First-principles data

formula	symmetry	functional	E_form [eV atom⁻¹]
Mg-Au-Ga compound Mg4Au3Ga	P4/mmm	r2SCAN+SOC	-0.50
Ir-Ag-Cu-Al compound IrAgCuAl	F-43m	RPA@r2SCAN	-0.22